DFT results

α-cristobalite SiO2(101) with 4.9 single silanols per nm², reaction O-Si(OEt)3* + H2O2 → O-Si(OEt)2(OOH)* + EtOH (co-reactant's ligand exchange; following O-H* + Si(OEt)4 → O-Si(OEt)3* + EtOH; the grafted Si is bonded to one O of the surface), 1.63 nm² cell; HSE06-D3(BJ)//r2SCAN+rVV10 with a ωB97M-V cluster correction (remark: not checked against measurements); adsorption energy before reaction (negative if bound) -0.64 eV; reaction energy (from the separated reactants to the separated products) 0.47 eV; reaction energy (from the separated reactants to the adsorbed products, before desorption) -0.36 eV; desorption energy of the gaseous product 0.82 eV